DFT results

Task: estimate the PBEsol on rescaled r²SCAN geometries result for O trapped at a vacancy of Al in Al3Sc [Pm-3m] (O next to 3 Al and 2 Sc) (remark: not checked against measurements).
Answer: vacancy trapping energy of interstitial oxygen neglecting zero-point energy (positive when trapping is favorable) 0.47 eV and energy released when the vacancy captures an interstitial O atom (positive if exothermic, with r²SCAN zero-point correction) 0.49 eV

Q: What does RPBE on rescaled r²SCAN geometries give for O at a vacancy trap on the Ti sublattice of Ti2AlC [P63/mmc, No. 194] (O next to 3 Ti, one Al atom moved from its own site to a site of Ti) (remark: not checked against measurements; the lone vacancy reconstructs, with one Al atom moved from its own site to a site of Ti)?
A: The vacancy trapping energy of interstitial oxygen neglecting zero-point energy (positive when trapping is favorable) is 0.69 eV and the energy released when the vacancy captures an interstitial O atom (positive if exothermic, with r²SCAN zero-point correction) is 0.69 eV.

Task: estimate the r²SCAN result for O trapped at a vacancy of Ti in TiB2 [P6/mmm] (O next to 2 B) (remark: not checked against measurements).
Answer: vacancy trapping energy of interstitial oxygen neglecting zero-point energy (positive when trapping is favorable) 1.98 eV and E_bind(O_i–vacancy) incl. ZPE (attraction positive) 2.01 eV